Calculated properties

| Compound | Space group | Functional | Electron band mass [m₀] |
|---|---|---|---|
| orthorhombic Ba2C3 | Pnnm | HSE06 | 0.83 |